Computed values

Compound; Space group; System; Functional; Remark; Result
gallium nitride; P6₃mc; germanium on a gallium site at an I1-type (0001) stacking fault, net charge +1 e; PBEsol on r2SCAN geometries; not checked against measurements; "segregation energy (on the site nearest the fault plane, negative if bound, from the side of the polar fault on which the guest's energy is lower) 0.011 eV; segregation energy (on the lowest site near the fault, negative if bound, from the side of the polar fault on which the guest's energy is lower) 0.001 eV"
Hf₀.₅Zr₀.₅O₂ in the antipolar Pbca phase with Sc substituting on 6.25% of cation sites and O-site vacancies on 1.56% (compensating) plus 1.56% (uncompensated) of O sites; -; stress-free, Hf₁₅Zr₁₅Sc₂O₆₂ SQS supercell, one configuration; r2SCAN+rVV10; not checked against measurements; energy relative to the polar Pca21 phase -14.9 meV per formula unit
Me-amd loss from adsorbed Al(Me-amd)(C₂H₅), giving Al(C₂H₅)* + Me-amd*, on Al/Ni-terminated NiAl(110); -; Me-amd: N,N'-dimethylacetamidinate; harmonic transition-state theory on optB88-vdW//rev-vdW-DF2; "the same calculation in rev-vdW-DF2 missed its lab check on barriers; DFT didn't follow the whole path"; "log10 of the forward rate constant in s⁻¹ (200 °C) 4.9; log10 of the forward rate constant in s⁻¹ (300 °C) 6.1; log10 of the forward rate constant in s⁻¹ (400 °C) 6.9; log10 of the backward rate constant in s⁻¹ (300 °C, per site at unit coverages) 10.1"
amorphous form of InGaZnO₄; -; "O atom (bonded to 1 Ga and 3 Zn; 3.83 Å from the defect) at interstitial H (charge -1; as a hydroxyl; nearest metals Ga at 2.5 Å, Ga at 2.5 Å, Ga at 2.8 Å, Ga at 2.9 Å and In at 3.0 Å)"; DFT (r2SCAN); "not checked against measurements; a learned potential made the glass; metals trap two of the electrons, and in HSE06 such forms are almost never as stable as charge +1; includes a lasting rearrangement of the glass; without the cell's charged background, about 0.2 eV higher per unit of positive charge; with the core hole its sign may differ"; "initial-state O 1s binding-energy shift (relative to its element's mean in the defect-free film) 0.56 eV; initial-state O 1s binding-energy shift (relative to the same atom without the defect) -0.44 eV"
hydrogen-covered Si₀.₇₅Ge₀.₂₅ (001) surface with 2×1 periodicity, apart from the reaction site; -; reaction SiHCl3(g) → SiHCl2* + Cl* (dissociative adsorption) at the two atoms of one dimer (bare Si and bare Si), 2.41 nm² simulation cell; r2SCAN+rVV10; one random arrangement of the alloy; "length of the new Si-Si bond in the product 2.33 Å; length of the new Cl-Si bond in the product 2.08 Å"
zinc oxide; -; Cu-on-Zn substitution (Cu_Zn); hybrid DFT (HSE06); -; "distance from the Cu atom to its nearest neighbour, O (charge +1) 1.88 Å; displacement of the Cu atom from the lattice site (charge +1) 0.07 Å; distance from the Cu atom to its nearest neighbour, O (charge 0) 1.90 Å; displacement of the Cu atom from the lattice site (charge 0) 0.04 Å"
the gas-phase reaction Si(OiPr)4 + NH3 → Si(NH2)(OiPr)3 + iPrOH; -; -; PBE0-D3(BJ); not checked against measurements; "reaction enthalpy at 298 K 52.0 kJ/mol; reaction entropy at 298 K and 1 bar 52 J/(mol K)"
Cu2O(100) with 5.6 bridging OH per nm² (a model of copper's native oxide); -; "tetrakis(dimethylamido)hafnium adsorbed on a full inhibitor layer of ethanol (bound by EtOH + OH* → C2H5O* + H2O; 5.6 per nm²), less one molecule per cell,, 1.43 nm² cell, gas at 10 Pa"; transition-state theory on r2SCAN+rVV10; "not checked against measurements; with estimated vibrations"; log10 of the equilibrium fractional coverage by the intact molecule, ignoring reactions (250 °C) -9.6
Sn₄Pt; Ccce; r²SCAN meta-GGA geometry, axes labelled b, a, c from longest to shortest; r2SCAN with spin–orbit coupling; -; ballistic conductance per area (across the (111) plane) 0.266 ×10¹⁵ S/m²
dissociation of adsorbed SiHCl₂ into adsorbed SiHCl and Cl on the Co/Si-terminated CoSi₂(110) surface; -; -; rev-vdW-DF2; this method missed its lab check; activation barrier from the adsorbed reactant 0.28 eV
amorphous SrTiO₃ network; -; reaction Sr-O + H2O → Sr-OH + H-O of one molecule with one Sr-O bond, one Sr–O bond (2.63 Å, chosen for a low saddle-point energy), Sr under attack 7-fold coordinated by O, leaving O shared by 1 Ti and 3 Sr at 90°, 118° and 145° to the bond; PBE0-D3(BJ) on r2SCAN+rVV10 geometries; a learned potential made the glass; "calculated gap of the cell at Γ (before the molecule comes) 5.50 eV; calculated gap of the cell at Γ (with the molecule beside it, before it reacts) 5.47 eV"
SiOCH, modeled as methylated amorphous SiO₂ with 2.8 Si-CH₃ and 1.4 OH per nm²; -; "reaction O-H* + Ta(NtBu)(NMe2)3 → O-Ta(NHtBu)(NMe2)3* (Ta(NtBu)(NMe2)3 = (tert-butylimido)tris(dimethylamido)tantalum) at a full inhibitor layer of (dimethylamino)trimethylsilane (bound by SiMe3(NMe2) + H* → SiC3H9* + C2H7N; 0.7 per nm²), cell footprint 1.45 nm², gas pressure set to 10 Pa"; transition-state theory on ωB97M-V//r2SCAN+rVV10; "not checked against measurements; one patch of a glass that a learned potential made; the slab may have a lower form; with estimated vibrations"; log10 of the rate constant of the reaction from the adsorbed state in s⁻¹ (250 °C) 2.9
ion-pair production in the gas phase (e + CrO₂Br₂ → CrO₂Br⁺ + Br⁻ + e); -; -; ωB97M-V//ωB97X-D3(BJ); "not checked against measurements; a ground state's spin is unsure"; thermochemical threshold energy at 0 K 9.47 eV
amorphous phase of In-Ga-Zn-O with 2:1:1 cation stoichiometry; -; "H atom (of a hydroxyl; nearest O at 1.004 and 1.61 Å; its O has In at 2.13 Å (which has 6 O), In at 2.18 Å (6 O), In at 2.51 Å (5 O)) at interstitial H (charge -1; as a hydroxyl; nearest metals In at 2.8 Å, In at 2.8 Å, In at 2.9 Å, In at 3.0 Å and In at 3.1 Å)"; LAK on r2SCAN geometries; "such values missed their lab check, which had only other elements; a learned potential made the glass; it may ionize in a larger cell; metals trap two of the electrons, and in HSE06 such forms are almost never as stable as charge +1; includes a lasting rearrangement of the glass"; "quadrupole coupling C_Q of ²H 0.183 MHz; field-gradient asymmetry η 0.05"
bare Co(0001); -; "reaction SiMe2(NMe2)2 → C6H17N2Si* + H* (by C-H scission; SiMe2(NMe2)2 = bis(dimethylamino)dimethylsilane), 0.84 nm² cell"; optB88-vdW//r2SCAN+rVV10; "r2SCAN+rVV10 missed its lab check on barriers; crowded by its periodic images"; "activation barrier (from the adsorbed state) 0.70 eV; transition-state energy (relative to the separated reactants) -0.53 eV"
a free-standing (01-12) film of 8 cation layers cut from α (corundum, R-3c) Al2O3; -; indexed on a 4.8 × 4.8 × 13.0 Å cell, in-plane lattice relaxed, with areas as cut, bare; r2SCAN+rVV10; "the same calculation in HSE06 missed its lab check; the k-mesh can miss a band edge"; ionisation energy (from the bulk band edge, mean of both faces) 7.28 eV
anatase-phase TiO₂ with 2 Ti replaced by Y and 2 O replaced by Cl in a cell of 8 formula units; -; lowest in energy of the arrangements tried, relaxed to σij = 0, P-1 space group, ideal anatase frame with a ≤ b, one domain, fixed-strain response at 0 K; DFT (LDA); "the same calculation in r2SCAN+rVV10 missed its lab check; functionals give different forms of the anatase cell"; "lowest principal static permittivity 15.2; middle principal static permittivity 27.5; highest principal static permittivity 44.9"
silicon; -; vacancy-mediated Ga diffusion on the Si sublattice, path: the lowest for long-range travel, charge 0; hybrid DFT (HSE06); the same calculation in r2SCAN missed its lab check; "migration volume (positive if pressure raises the barrier) -10.1 Å³; slope of the migration barrier with tensile biaxial strain in the (001) plane (minimum over orientations) 64 meV/%; slope of the migration barrier with tensile biaxial strain in the (001) plane (maximum over orientations) 85 meV/%; slope of the migration barrier with tensile strain under uniaxial stress along [110] (minimum over orientations) -43 meV/%; slope of the migration barrier with tensile strain under uniaxial stress along [110] (maximum over orientations) 122 meV/%"
gaseous SiCl2(NH2)2; -; name: diaminodichlorosilane; ωB97M-V//ωB97X-D3(BJ); not checked against measurements; "vertical ionization energy 10.37 eV; adiabatic ionization energy 9.45 eV"
amorphous In-Ga-Zn oxide (In:Ga:Zn = 2:2:1); -; "In atom (bonded to 6 O; 3.91 Å from the defect) at interstitial H (charge +1; as a hydroxyl; nearest metals Ga at 2.4 Å, Zn at 2.5 Å, Ga at 2.5 Å, Ga at 2.8 Å and In at 2.9 Å)"; LAK on r2SCAN geometries; "such values missed their lab check, which had only other elements; a learned potential made the glass; includes a lasting rearrangement of the glass; the sign means little, as η is near 1"; quadrupole coupling C_Q of ¹¹⁵In -117 MHz
a-HfO₂ (6.7 OH/nm²); -; "reaction Hf(NMe2)4 → HfC8H24N4(H)* (in which the surface's O-H bond parts, with what it took from the surface in brackets; Hf(NMe2)4 = tetrakis(dimethylamido)hafnium) at a full inhibitor layer of hexanethiol (bound by HexSH + OH* → C6H13S* + H2O; 4.2 per nm²), 1.19 nm² periodic slab model"; ωB97M-V//r2SCAN+rVV10; "not checked against measurements; one patch of a glass that a learned potential made"; "transition-state energy (relative to the separated reactants) 0.71 eV; activation barrier (from the adsorbed state) 1.59 eV; shift of the transition-state energy by the inhibitor (inhibited less uninhibited surface, each at its best site) 3.36 eV"
amorphous phase of In-Ga-Zn-O with 1:1:4 cation stoichiometry; -; "In atom (bonded to 6 O; 3.64 Å from the defect) at an O vacancy holding one H (charge +1; as H on metal; the missing O was bonded to 1 Ga and 2 Zn; nearest metals Zn at 1.9 Å, Ga at 1.9 Å, Zn at 2.3 Å, Zn at 3.5 Å and In at 3.6 Å)"; LAK on r2SCAN geometries; "such values missed their lab check, which had only other elements; a learned potential made the glass"; quadrupole coupling C_Q of ¹¹⁵In -153 MHz
aqueous cleavage of the Si-N bond of SiF2-NH in the ring SiF2NH(SiH2NH)2 (a cluster model of silicon nitride) by F⁻; -; extra explicit waters: 3, etchant: 1 M, mechanism: associative; ωB97M-V/SMD//B3LYP-D4; this method missed its lab check; "Gibbs energy of the third intermediate relative to the separated reactants (adduct, 25 °C) -0.3 kJ/mol; Gibbs energy of the fourth transition state relative to the separated reactants (Si-N breaks, 25 °C) 3.0 kJ/mol; Gibbs energy of the product complex relative to the separated reactants (25 °C) -44.1 kJ/mol"
Mo(110) whose terrace holds 3.6 Br atoms per nm²; -; etch step *MoBr3 + *Br → MoBr4(g) (the Mo is an adatom, and takes Br from the terrace), in-plane supercell area: 1.12 nm2; transition-state theory on rev-vdW-DF2//r2SCAN+rVV10; "not checked against measurements; the products lie above the transition state"; "log10 of the rate constant of crossing the barrier in s⁻¹ (from an intermediate, 25 °C) 7.3; log10 of the rate constant of crossing the barrier in s⁻¹ (from an intermediate, 250 °C) 9.4; log10 of the rate constant of crossing the barrier in s⁻¹ (from an intermediate, 600 °C) 10.5"
oxidative-addition pathway from Ir(acac)(CO)₂ + H₂ to IrH₂(acac)(CO)₂ in the gas phase; -; acac: acetylacetonate; transition-state theory with Eckart tunneling on ωB97M-V//ωB97X-D3(BJ); "this method missed its lab check on rates; may be far slower at low pressure"; "log10 of the rate constant in cm³ molecule⁻¹ s⁻¹ (100 °C, high-pressure limit) -25.1; log10 of the rate constant in cm³ molecule⁻¹ s⁻¹ (200 °C, high-pressure limit) -22.2; log10 of the rate constant in cm³ molecule⁻¹ s⁻¹ (300 °C, high-pressure limit) -20.3; log10 of the rate constant in cm³ molecule⁻¹ s⁻¹ (400 °C, high-pressure limit) -18.9"
Bi₃Sr₂; Pnna; r2SCAN-relaxed structure, c < b < a; DFT (PBEsol); without dispersion, so weakly bound layers or chains may lie too far apart; ballistic conductance per area (across the (111) plane) 0.188 ×10¹⁵ S/m²
reaction between adsorbed Al(CH₃CH(CH₂)CH₃)3Cl and adsorbed Ti(CH₃)Cl₂ that yields adsorbed Al(CH₃CH(CH₂)CH₃)2Cl and adsorbed Ti(CH₃CH(CH₂)CH₃)(CH₃)Cl₂ on the Al-terminated (110) surface of Al₃Ti; -; -; rev-vdW-DF2; -; "Al-C distance in the transition state (breaking bond) 2.37 Å; C-Ti distance in the transition state (forming bond) 2.38 Å; magnitude of the transition state's imaginary frequency (rigid slab) 174 cm-1; net Bader charge on the adsorbate in the transition state -1.70 e; zero-point correction to the forward barrier 0.04 eV"
adsorbed F atom on γ-TiAl(110) with Al termination; -; -; detailed balance with unit sticking on r2SCAN+rVV10//rev-vdW-DF2; "the same calculation in rev-vdW-DF2 missed its lab check on binding energies; the slab's lower magnetic state isn't used"; "log10 of the desorption rate constant in s⁻¹ (200 °C) -40.1; log10 of the desorption rate constant in s⁻¹ (300 °C) -30.6; log10 of the desorption rate constant in s⁻¹ (400 °C) -23.9"
reaction Sc(CH3NC(CH3)NCH2)Cp2* → ScCp2* + CH3NC(CH3)NCH2* on Al/Sc-terminated Al3Sc(111); -; -; optB88-vdW//rev-vdW-DF2; this method puts whole depositions too far uphill; reaction energy (each species adsorbed separately) -0.31 eV
chromium-doped tetragonal Hf₀.₅Zr₀.₅O₂ (space group P42/nmc) with Cr on 6.25% of its cation sites and compensating vacancies on 1.56% of its O sites; -; stress-free, Hf₁₅Zr₁₅Cr₂O₆₃ SQS supercell, one configuration; r2SCAN+rVV10; the tetragonal cell is distorted, and is tetragonal only on average; "mean Born effective charge of Cr 3.35 e; mean Born effective charge of Hf 5.21 e; mean Born effective charge of Zr 5.36 e; mean Born effective charge of O -2.63 e"
interstitial C at the coincidence interface of Si-terminated NiSi2(111) with Ti-terminated TiN(111); -; one solute atom per 0.88 nm², matched at 7:12 surface cells, rotated by 10.9°, TiN strained by -2.8% and -2.8%; DFT (PBEsol); "the same calculation in r2SCAN missed its lab check; an idealized interface, with no sites tried inside the TiN; the conductor would break within itself first"; Rice-Wang change in the work of separation per solute atom (negative if embrittling) (solute on the NiSi2 fracture surface) 1.03 eV
atomic chlorine adsorbed as a layer on W(110); -; periodic surface cell of 1.14 square nanometres; rev-vdW-DF2; -; "work function (12.3 per nm²) 5.40 eV; mean Bader charge per adsorbate (12.3 per nm²) -0.49 e; work function (14.1 per nm²) 5.83 eV; mean Bader charge per adsorbate (14.1 per nm²) -0.47 e"